{"compound": "trigonal ordered AgCl0.25I0.75", "space_group": "P3m1", "method": "PBE+D3(BJ)", "c13 [GPa]": 12.14, "c33 [GPa]": 28.30, "c44 [GPa]": 6.00}